{"formula": "K2LuTe2Cl", "sg": "P63/mmc, No. 194", "xc": "r2SCAN+rVV10", "calculated smallest direct band-gap energy E_g,dir [eV]": 2.54}